DFT results

Crystal  Space group  System  Method  Remark  Result
orthorhombic Ni₂CuIn₅  Imm2  -  r2SCAN+rVV10  -  density of states N(E) averaged over approximately E_F ± 0.2 eV 0.453 states/eV per atom
tetragonal Ta₆ZrRu  I4/mmm  lattice parameters set to Ta₆VRu values  WC  -  density of states N(E) averaged over approximately E_F ± 0.2 eV 0.916 states/eV per atom
orthorhombic Ni₃Cu₃Ga₂  Pmmm  ε_biax = -3% in the (010) plane  PBEsol  -  density of states N(E) averaged over approximately E_F ± 0.2 eV 0.395 states/eV per atom; energy difference ΔE with respect to the unstrained lattice 17.48 meV/atom; average in-plane normal stress (+ tensile, − compressive) -8.704 GPa
monoclinic La₄NiPt₃Sn₂  Cm  ε_biax = +1% in the (010) plane  r2SCAN+rVV10  -  density of states N(E) averaged over approximately E_F ± 0.2 eV 0.637 states/eV per atom
cubic Zn₆NSbBi₂  Fm3̄m  -  r²SCAN  doubtful  density of states N(E) averaged over approximately E_F ± 0.2 eV 0.418 states/eV per atom
Pd7Sn3  C2/m  +1% biaxial strain in the (001) plane  optB86b-vdW  -  density of states N(E) averaged over approximately E_F ± 0.2 eV 0.425 states/eV per atom
orthorhombic Fe₃Pt₄Al  Pmmm  -  HSE06  -  density of states N(E) averaged over approximately E_F ± 0.2 eV 0.249 states/eV per atom; spin polarization P close to the Fermi level -21.11 %; max. atomic spin moment m_s 3.540 μ_B
tetragonal Ti₅Mo₄Al  P4/mmm  -  r²SCAN  -  density of states N(E) averaged over approximately E_F ± 0.2 eV 1.302 states/eV per atom
hexagonal ZrPd₂Ga  P6₃/mmc  -  HSE06  -  density of states N(E) averaged over approximately E_F ± 0.2 eV 0.480 states/eV per atom
Hf3Ti3CoSeS  P-6  -0.8% biaxial strain in the (0001) plane  HSE06  -  density of states N(E) averaged over approximately E_F ± 0.2 eV 0.393 states/eV per atom; energy difference ΔE with respect to the unstrained lattice 1.574 meV/atom; average in-plane normal stress (+ tensile, − compressive) -2.077 GPa
hexagonal Hf₄NiGaN₂  P6̄m2  -  PBEsol  -  density of states N(E) averaged over approximately E_F ± 0.2 eV 0.598 states/eV per atom
Co3Sn2AgIn2  R3m  -  LDA  -  density of states N(E) averaged over approximately E_F ± 0.2 eV 0.631 states/eV per atom; spin polarization P close to the Fermi level 11.36 %; max. atomic spin moment m_s 0.483 μ_B
tetragonal LaAu₂Li₂  I4/mmm  ε_biax = -1.6% in the (001) plane  r2SCAN+D3(BJ)  -  density of states N(E) averaged over approximately E_F ± 0.2 eV 0.460 states/eV per atom
orthorhombic Ge₅Si₄C  Imm2  ε_biax = +1% in the (001) plane  SCAN  -  density of states N(E) averaged over approximately E_F ± 0.2 eV 0.063 states/eV per atom
tetragonal CaAg₂Si₂  I4/mmm  (100) in-plane biaxial strain of +2.4%, no out-of-plane cell relaxation  OFR2  -  density of states N(E) averaged over approximately E_F ± 0.2 eV 0.299 states/eV per atom
VSnSe3Te  Pm  on the lattice of VPtSe3Te  r2SCAN+D3(BJ)  -  density of states N(E) averaged over approximately E_F ± 0.2 eV 0.570 states/eV per atom; spin polarization P close to the Fermi level 44.66 %; max. atomic spin moment m_s 1.668 μ_B